Sc2CoRh [P4/mmm]
functional: r²SCAN with spin–orbit coupling
orbital moment per Sc atom (M ∥ c): -0.007 Bohr magnetons
orbital moment per Rh atom (M ∥ a): 0.007 Bohr magnetons

Fe5Co2 [P-1]
functional: r²SCAN with spin–orbit coupling
local orbital moment on Co with [1 −0.17 −0.19] as the spin quantisation axis: 0.074 Bohr magnetons
local orbital moment on Co with [1 0.56 0.65] as the spin quantisation axis: 0.074 Bohr magnetons